Ti₄InC₂Se (space group #187) was studied in r2SCAN meta-GGA, where its electrons per atom (filled shells, Ti 3d) equals 2.8, its band centre from the Fermi level (filled shells, Ti 3d) equals -2.57 eV, its electrons per atom (filled shells, In 5s) equals 1.2, its band centre from the Fermi level (filled shells, In 5s) equals -5.38 eV, its electrons per atom (filled shells, In 5p) equals 2.3 and its band centre from the Fermi level (filled shells, In 5p) equals -2.68 eV.